Calculated properties

Experimentally, undoped Se (P3121) has a band gap of 1.74 eV. Calculations on a beryllium substitutional in Se [P3121, #152] (3.7% Be) with HSE06+D3(BJ) (remark: doubtful) yield a computed widest band gap in the vicinity of the Fermi level of 1.273 eV and a computed E_LUMO − E_HOMO of 1.273 eV. With DFT-r2SCAN, we obtain for the neutral sulfur self-interstitial in Mn2Cr3AlS8 [R-3m, #166] (28-atom cell) a computed widest band gap in the vicinity of the Fermi level of 0.853 eV and a computed E_LUMO − E_HOMO of 0.853 eV.